First-principles data

Formula  Symmetry  Method  Volume [Å³ per atom]
Ti4N4SO  Cm, no. 8  DFT-PBE  17.2